formula & symmetry & case & functional & result \\
\hline
CGeSnTa & P3m1 & - & DFT (PBEsol) & crystal density 8.668 g cm⁻³; avg. NN distance r$_{NN}$ 2.316 angstrom; a 3.273 angstrom; length of lattice vector c 15.87 angstrom; first-shell ⟨d⟩ at the Ta site 2.057 angstrom \\
S$_{2}$Se$_{2}$TiZr & P3m1 & (0001)-plane biaxial strain: -3% & optB88-vdW & volume per atom 22 Å^3/atom \\
Ag-Cu-Co-Sn compound AgCuCoSn & Pmm2 & - & DFT (PBEsol) & a 3.969 angstrom; lattice constant b 4.007 angstrom; length of lattice vector c 7.357 angstrom; crystal density 9.908 g cm⁻³; avg. NN distance r$_{NN}$ 2.618 angstrom; smallest first-neighbour distance of silver 2.721 angstrom \\
AsFMg$_{2}$ & R$\bar{3}$m & under 10 GPa & DFT (PBEsol) & calculated band-gap energy 1.0 eV \\